| Compound | Case | Method | Remark | Segregation energy at the most stable site, relative to the most stable site in bulk Mo (negative = bound) [eV] |
|---|---|---|---|---|
| bcc Mo Σ13(510)[001] symmetric tilt GB with Ta solute | 1.32 solute atoms per nm² | GGA-PBEsol | the same calculation in r2SCAN missed its lab check | -0.36 |